DFT results

At the rev-vdW-DF2 level, the band of the bend of OH bonded to two Hf (the highest in wavenumber of 3 such; 3 modes per cell) at the reacting site before the step O-H* + MoO2Cl2 → O-MoO2Cl* + HCl on hydroxylated monoclinic HfO2(001), with 7.6 bridging OH per nm² (1.1 nm² cell) (remark: not checked against measurements) shows an IIR per cell (E ⊥ surface) of 2.1 km/mol. According to DFT-PBEsol, the band of the N-H stretch of hydrogen-bonded NH2 bonded to Ga (one mode per cell) at the reacting site after the step N-H* + SiMe3(NMe2) → N-SiMe3* + HNMe2 on saturated GaN(10-10) with one Ga–NH2 bond per topmost Ga and one N–H bond per topmost N (1.0 nm² cell) (remark: not checked against measurements; another conformer than in r2SCAN+rVV10; the product may have lower forms) has an IIR per cell (E ⊥ surface) of 0.1 km/mol.